OH-terminated amorphous HfO2 (6.7 OH nm⁻²), reaction HfCl4 → HfCl3* + Cl* at a full inhibitor layer of benzoic acid (bound by PhCOOH + OH* → C7H5O2* + H2O; 5.0 per nm²), A = 1.19 nm² per cell by r2SCAN+rVV10 (remark: one patch of a glass that a learned potential made) -> Bader partial charge on the reacting O atom in the transition-state structure -1.37 e, Bader partial charge on the reacting Cl atom in the transition-state structure -0.68 e